{"formula": "an isolated pair of neutral B and Ca atoms", "case": "lowest electronic state found, head-on collision, by centre-of-mass energy", "xc": "scalar-relativistic r2SCAN", "remark": "not checked against measurements", "internuclear separation at closest approach for E = 1000 eV [Å]": 0.302, "internuclear separation at closest approach for E = 3000 eV [Å]": 0.1757}
{"formula": "an isolated pair of neutral Ar and V atoms", "case": "lowest electronic state found, head-on collision, by centre-of-mass energy", "xc": "scalar-relativistic r2SCAN", "remark": "not checked against measurements", "internuclear separation at closest approach for E = 1000 eV [Å]": 0.4759, "internuclear separation at closest approach for E = 3000 eV [Å]": 0.314}
{"formula": "isolated neutral Al–Ru atom pair", "case": "b = 0 trajectory on the lowest electronic state found, as a function of relative translational energy", "xc": "scalar-relativistic PBE0", "remark": "not checked against measurements", "internuclear separation at closest approach for E = 1 eV [Å]": 1.714, "internuclear separation at closest approach for E = 3 eV [Å]": 1.627, "internuclear separation at closest approach for E = 10 eV [Å]": 1.457, "internuclear separation at closest approach for E = 30 eV [Å]": 1.244, "internuclear separation at closest approach for E = 100 eV [Å]": 0.988, "internuclear separation at closest approach for E = 300 eV [Å]": 0.748}
{"formula": "an isolated pair of neutral B and Te atoms", "case": "lowest electronic state found, head-on collision, by centre-of-mass energy", "xc": "scalar-relativistic PBE0", "remark": "not checked against measurements", "internuclear separation at closest approach for E = 1000 eV [Å]": 0.4065, "internuclear separation at closest approach for E = 3000 eV [Å]": 0.2561}
{"formula": "isolated neutral B–Re atom pair", "case": "b = 0 trajectory on the lowest electronic state found, as a function of relative translational energy", "xc": "scalar-relativistic CCSD(T)", "remark": "not checked against measurements; lacks spin-orbit coupling, which matters here", "internuclear separation at closest approach for E = 1 eV [Å]": 1.438, "internuclear separation at closest approach for E = 3 eV [Å]": 1.373, "internuclear separation at closest approach for E = 10 eV [Å]": 1.236, "internuclear separation at closest approach for E = 30 eV [Å]": 1.056, "internuclear separation at closest approach for E = 100 eV [Å]": 0.822, "internuclear separation at closest approach for E = 300 eV [Å]": 0.616}
{"formula": "isolated neutral Cr–Xe atom pair", "case": "b = 0 trajectory on the lowest electronic state found, as a function of relative translational energy", "xc": "scalar-relativistic PBE0", "remark": "not checked against measurements", "internuclear separation at closest approach for E = 1 eV [Å]": 2.393, "internuclear separation at closest approach for E = 3 eV [Å]": 2.098, "internuclear separation at closest approach for E = 10 eV [Å]": 1.764, "internuclear separation at closest approach for E = 30 eV [Å]": 1.458, "internuclear separation at closest approach for E = 100 eV [Å]": 1.141, "internuclear separation at closest approach for E = 300 eV [Å]": 0.874}
{"formula": "isolated neutral He–Li atom pair", "case": "b = 0 trajectory on the lowest electronic state found, as a function of relative translational energy", "xc": "scalar-relativistic MP2", "remark": "not checked against measurements", "internuclear separation at closest approach for E = 1 eV [Å]": 1.293, "internuclear separation at closest approach for E = 3 eV [Å]": 1.026, "internuclear separation at closest approach for E = 10 eV [Å]": 0.770, "internuclear separation at closest approach for E = 30 eV [Å]": 0.542, "internuclear separation at closest approach for E = 100 eV [Å]": 0.304, "internuclear separation at closest approach for E = 300 eV [Å]": 0.1512}
{"formula": "isolated neutral B–Ti atom pair", "case": "b = 0 trajectory on the lowest electronic state found, as a function of relative translational energy", "xc": "scalar-relativistic CCSD(T)", "remark": "not checked against measurements", "internuclear separation at closest approach for E = 3000 eV [Å]": 0.1825}
{"formula": "isolated neutral Cs–Ir atom pair", "case": "b = 0 trajectory on the lowest electronic state found, as a function of relative translational energy", "xc": "scalar-relativistic MP2", "remark": "not checked against measurements", "internuclear separation at closest approach for E = 300 eV [Å]": 1.026}
{"formula": "isolated neutral In–Bi atom pair", "case": "b = 0 trajectory on the lowest electronic state found, as a function of relative translational energy", "xc": "scalar-relativistic Hartree-Fock", "remark": "not checked against measurements", "internuclear separation at closest approach for E = 300 eV [Å]": 1.045, "internuclear separation at closest approach for E = 1000 eV [Å]": 0.780, "internuclear separation at closest approach for E = 3000 eV [Å]": 0.572}
{"formula": "isolated neutral Ne–Ca atom pair", "case": "b = 0 trajectory on the lowest electronic state found, as a function of relative translational energy", "xc": "scalar-relativistic MP2", "remark": "not checked against measurements", "internuclear separation at closest approach for E = 1000 eV [Å]": 0.3905, "internuclear separation at closest approach for E = 3000 eV [Å]": 0.2376}
{"formula": "isolated neutral Ge–Os atom pair", "case": "b = 0 trajectory on the lowest electronic state found, as a function of relative translational energy", "xc": "scalar-relativistic MP2", "remark": "not checked against measurements; lacks spin-orbit coupling, which matters here; less sure, as one determinant describes the pair poorly", "internuclear separation at closest approach for E = 30 eV [Å]": 1.373}
{"formula": "isolated neutral Se–Kr atom pair", "case": "b = 0 trajectory on the lowest electronic state found, as a function of relative translational energy", "xc": "scalar-relativistic r2SCAN", "remark": "not checked against measurements", "internuclear separation at closest approach for E = 1000 eV [Å]": 0.616, "internuclear separation at closest approach for E = 3000 eV [Å]": 0.431}
{"formula": "isolated neutral S–In atom pair", "case": "b = 0 trajectory on the lowest electronic state found, as a function of relative translational energy", "xc": "scalar-relativistic LDA", "remark": "not checked against measurements", "internuclear separation at closest approach for E = 1 eV [Å]": 1.710, "internuclear separation at closest approach for E = 3 eV [Å]": 1.650, "internuclear separation at closest approach for E = 10 eV [Å]": 1.510, "internuclear separation at closest approach for E = 30 eV [Å]": 1.304, "internuclear separation at closest approach for E = 100 eV [Å]": 1.031, "internuclear separation at closest approach for E = 300 eV [Å]": 0.800}
{"formula": "an isolated pair of neutral H and Mn atoms", "case": "lowest electronic state found, head-on collision, by centre-of-mass energy", "xc": "scalar-relativistic ωB97M-V", "remark": "not checked against measurements", "internuclear separation at closest approach for E = 1000 eV [Å]": 0.1502, "internuclear separation at closest approach for E = 3000 eV [Å]": 0.0733}
{"formula": "isolated neutral He–Sr atom pair", "case": "b = 0 trajectory on the lowest electronic state found, as a function of relative translational energy", "xc": "scalar-relativistic ωB97M-V", "remark": "not checked against measurements", "internuclear separation at closest approach for E = 1 eV [Å]": 1.998, "internuclear separation at closest approach for E = 3 eV [Å]": 1.620, "internuclear separation at closest approach for E = 10 eV [Å]": 1.269, "internuclear separation at closest approach for E = 30 eV [Å]": 0.950, "internuclear separation at closest approach for E = 100 eV [Å]": 0.647, "internuclear separation at closest approach for E = 300 eV [Å]": 0.4362}
{"formula": "isolated neutral Rb–Ru atom pair", "case": "b = 0 trajectory on the lowest electronic state found, as a function of relative translational energy", "xc": "scalar-relativistic ωB97M-V", "remark": "not checked against measurements", "internuclear separation at closest approach for E = 1 eV [Å]": 2.003, "internuclear separation at closest approach for E = 3 eV [Å]": 1.847, "internuclear separation at closest approach for E = 10 eV [Å]": 1.635, "internuclear separation at closest approach for E = 30 eV [Å]": 1.410, "internuclear separation at closest approach for E = 100 eV [Å]": 1.140, "internuclear separation at closest approach for E = 300 eV [Å]": 0.905}
{"formula": "isolated neutral Li–F atom pair", "case": "b = 0 trajectory on the lowest electronic state found, as a function of relative translational energy", "xc": "scalar-relativistic ωB97M-V", "remark": "not checked against measurements", "internuclear separation at closest approach for E = 1000 eV [Å]": 0.1642, "internuclear separation at closest approach for E = 3000 eV [Å]": 0.0810}
{"formula": "isolated neutral Ar–Ti atom pair", "case": "b = 0 trajectory on the lowest electronic state found, as a function of relative translational energy", "xc": "scalar-relativistic ωB97M-V", "remark": "not checked against measurements", "internuclear separation at closest approach for E = 1000 eV [Å]": 0.474, "internuclear separation at closest approach for E = 3000 eV [Å]": 0.3104}
{"formula": "isolated neutral Ca–Tc atom pair", "case": "b = 0 trajectory on the lowest electronic state found, as a function of relative translational energy", "xc": "scalar-relativistic ωB97M-V", "remark": "not checked against measurements", "internuclear separation at closest approach for E = 1 eV [Å]": 1.922, "internuclear separation at closest approach for E = 3 eV [Å]": 1.740, "internuclear separation at closest approach for E = 10 eV [Å]": 1.510, "internuclear separation at closest approach for E = 30 eV [Å]": 1.292, "internuclear separation at closest approach for E = 100 eV [Å]": 1.028, "internuclear separation at closest approach for E = 300 eV [Å]": 0.805}
{"formula": "an isolated pair of neutral H and Ar atoms", "case": "lowest electronic state found, head-on collision, by centre-of-mass energy", "xc": "scalar-relativistic PBE0", "remark": "not checked against measurements", "internuclear separation at closest approach for E = 1000 eV [Å]": 0.1261, "internuclear separation at closest approach for E = 3000 eV [Å]": 0.0591}
{"formula": "isolated neutral Ni–Zr atom pair", "case": "b = 0 trajectory on the lowest electronic state found, as a function of relative translational energy", "xc": "scalar-relativistic r2SCAN", "remark": "not checked against measurements", "internuclear separation at closest approach for E = 300 eV [Å]": 0.799, "internuclear separation at closest approach for E = 1000 eV [Å]": 0.599, "internuclear separation at closest approach for E = 3000 eV [Å]": 0.4185}
{"formula": "isolated neutral Cl–Sc atom pair", "case": "b = 0 trajectory on the lowest electronic state found, as a function of relative translational energy", "xc": "scalar-relativistic r2SCAN", "remark": "not checked against measurements", "internuclear separation at closest approach for E = 1000 eV [Å]": 0.4622, "internuclear separation at closest approach for E = 3000 eV [Å]": 0.3011}
{"formula": "isolated neutral F–Mo atom pair", "case": "b = 0 trajectory on the lowest electronic state found, as a function of relative translational energy", "xc": "scalar-relativistic r2SCAN", "remark": "not checked against measurements", "internuclear separation at closest approach for E = 1000 eV [Å]": 0.4551, "internuclear separation at closest approach for E = 3000 eV [Å]": 0.2976}